First-principles data

The band of the rock of SiH3 bonded to Ge (2 modes per cell) at the reacting site after the step SiH4(g) → SiH3* + H* (at neighbouring atoms of two dimers in one row (bare Si and bare Ge)) on clean (2 × 1) Si(001) surface (in-plane cell area of 2.4 nm²) was studied in r2SCAN+rVV10 (remark: not checked against measurements; this method's intensities are noisy on Si and Ge, and weak ones by twofold or more; the product may have lower forms), where its surface-normal component of the infrared intensity per cell equals 0.6 km/mol.
Within PBEsol, the band of the Hf-O stretch of OH bonded to Hf (the 3rd highest in wavenumber of 3 such; 2 modes per cell) at the reacting site before the step Hf-O-H* + SiCl4 → Hf-O-SiCl3* + HCl (earlier: HfCl4 binds at O-H and loses Cl as HCl, then H2O replaces the grafted group's Cl with OH, releasing HCl (three times)) on hydroxylated α-cristobalite SiO2(101) (single silanols, 4.9 OH/nm²) (in-plane cell area of 1.6 nm²) (remark: not checked against measurements) is found to have a surface-normal component of the infrared intensity per cell of 2.5 km/mol.